Computed values

1. rutile titanium dioxide, uniaxially strained by -2% along [100]: GW (G0W0 from PBEsol) (remark: doubtful: the step to a band edge, which was taken from another method's bands, may not hold here) computed band gap 3.25 eV; vs lab value: unstrained TiO2 (rutile, P42/mnm): band gap 3.0 eV
2. Ca4SbI5 (I4/mmm): PBE+D3(BJ) formation energy -1.64 eV per atom